Computed values

cubic LiSnSb [F-43m]
functional: GGA-PBEsol
density: 5.85 g/cm³
states at Fermi level: 0.08 per eV per atom

Lu2H2SeI2 [Imm2]
functional: r2SCAN+D3
density: 7.63 g/cm³
energy above competing phases: 148 meV/atom

NaSi2BO6 [P43]
functional: GGA-PBEsol
density: 2.67 g/cm³

rocksalt zinc monoxide
functional: r²SCAN
density: 6.96 g/cm³
cohesive energy: 3.69 eV/atom
experiment: density = 6.91 g/cm³ (rock salt); ZnO (P63mc): cohesive energy = 728.18 kJ/mol (atomisation enthalpy at 298 K)

orthorhombic LaOBr₃ [Cmc2₁]
functional: r2SCAN+rVV10
density: 4.44 g/cm³
energy above competing phases: 55 meV/atom
cohesive energy: 4.25 eV/atom

hexagonal SrGaAl [P-6m2]
functional: r²SCAN
density: 3.81 g/cm³
energy above competing phases: -7 meV/atom
cohesive energy: 3.20 eV/atom
states at Fermi level: 0.43 per eV per atom

monoclinic BaI₄ [P2₁]
functional: r2SCAN+rVV10
density: 4.91 g/cm³
cohesive energy: 2.84 eV/atom

cubic YIr₃C [Pm-3m]
functional: GGA-PBEsol
density: 15.60 g/cm³
states at Fermi level: 0.41 per eV per atom

CuNbN2 [R-3m]
functional: r²SCAN
density: 6.18 g/cm³
energy above competing phases: 137 meV/atom
cohesive energy: 5.56 eV/atom

tetragonal Ta₈Al [I4/mmm]
functional: GGA-PBE
density: 15.06 g/cm³
energy above competing phases: 45 meV/atom
cohesive energy: 7.65 eV/atom
states at Fermi level: 1.11 per eV per atom

tetragonal AgAu₄ [I4/m]
functional: r²SCAN
density: 17.02 g/cm³
energy above competing phases: 3 meV/atom
cohesive energy: 3.36 eV/atom
states at Fermi level: 0.26 per eV per atom

cubic Li₂HgAl [F-43m]
functional: r²SCAN
density: 6.16 g/cm³
cohesive energy: 2.12 eV/atom
states at Fermi level: 0.23 per eV per atom

Ti4Nb2O7 [I4/mmm]
functional: r²SCAN
density: 5.72 g/cm³
cohesive energy: 6.72 eV/atom
states at Fermi level: 0.25 per eV per atom

tetragonal Na₂ZnSiSe₄ [I-42m]
functional: r2SCAN+rVV10
density: 4.26 g/cm³
energy above competing phases: 25 meV/atom
cohesive energy: 3.38 eV/atom

MgPb2As2 [P-3m1]
functional: r2SCAN+rVV10
density: 7.40 g/cm³
energy above competing phases: 48 meV/atom
cohesive energy: 3.11 eV/atom
states at Fermi level: 0.15 per eV per atom

cubic K₃AuS [Pm-3m]
functional: r²SCAN
density: 2.71 g/cm³
energy above competing phases: 168 meV/atom
cohesive energy: 2.51 eV/atom